DFT results

Q: What does HSE06 give for a Zn-on-Cd substitution (site 1 of 3) in ordered Cd0.375Hg0.625Se (No. 6) (site fraction 1/6)?
A: The substitution energy is -0.11 eV.

Task: estimate the HSE06 result for a Zn-on-Co substitution (14-fold site) in RuCo2Ni2Al5 (No. 8) (site fraction 1/6) (remark: doubtful).
Answer: substitution energy 1.47 eV

Q: What does MS1 give for a Sb-on-P substitution (site 1 of 6) in In4Ga3P6As (No. 160) (site fraction 1/18) (remark: doubtful: it includes the strain energy of another functional's geometry)?
A: The substitution energy is 0.31 eV.

Task: estimate the r2SCAN+rVV10 result for Ir substituting for Ru in Ru2CoNi2Al5 (P4/mmm) (1 in 8) (remark: doubtful: it includes the strain energy of another functional's geometry).
Answer: substitution energy -0.82 eV

Task: estimate the r2SCAN+SOC result for an Al-on-Sn substitution in TiPt6Sn (No. 123) (site fraction 1/4) (remark: doubtful: it includes the strain energy of another functional's geometry).
Answer: substitution energy -1.51 eV

Task: estimate the r2SCAN+SOC result for Nb substituting for Ta in HfZrTaSi6 (P2) (1 in 4) (remark: doubtful: it includes the strain energy of another functional's geometry).
Answer: substitution energy -0.21 eV

Q: What does HSE06 give for an Y-on-Ba substitution in Ba2SrTeO6 (No. 148) (site fraction 1/8) (remark: doubtful: it includes the strain energy of another functional's geometry)?
A: The substitution energy is 1.23 eV.

Q: What does r2SCAN give for an Ir-on-Fe substitution in L10 NiFe (site fraction 1/16)?
A: The substitution energy is -0.11 eV.

Q: What does TM give for an In-on-Pb substitution in MgPbF6 (No. 148) (site fraction 1/4) (remark: doubtful: it includes the strain energy of another functional's geometry)?
A: The substitution energy is 0.59 eV.

Task: estimate the r2SCAN+SOC result for an Au-on-As substitution in luzonite Cu3AsS4 (site fraction 1/4) (remark: doubtful: it includes the strain energy of another functional's geometry).
Answer: substitution energy 0.99 eV

Q: What does r2SCAN give for a Hf-on-Ca substitution (site 2 of 3) in Ca5AuSi2 (No. 69) (site fraction 1/20)?
A: The substitution energy is 0.87 eV.

Task: estimate the LDA result for Ag substituting for Cd in MgCdHg2Se4 (I-42m) (1 in 4) (remark: doubtful: it includes the strain energy of another functional's geometry).
Answer: substitution energy 1.65 eV

Q: What does r2SCAN give for a Cr-on-Nb substitution (site 1 of 2) in NbRh (No. 51) (site fraction 1/12)?
A: The substitution energy is 0.64 eV.

Q: What does HSE06 give for a Sr-on-Ba substitution in Ba2OsInO6 (No. 225) (site fraction 1/8) (remark: not the ground state)?
A: The substitution energy is 0.16 eV.

Q: What does MACE-MPA-0 (machine-learned potential) give for a C-on-O substitution (1-fold site) in tetragonal PbTiO3 (No. 99) (site fraction 1/18)?
A: The substitution energy is 7.63 eV.

Task: estimate the r2SCAN result for a Se-on-O substitution (next to 1 Nb and 2 Sc) in wolframite-type ScNbO4 (No. 13) (site fraction 1/16).
Answer: substitution energy 5.54 eV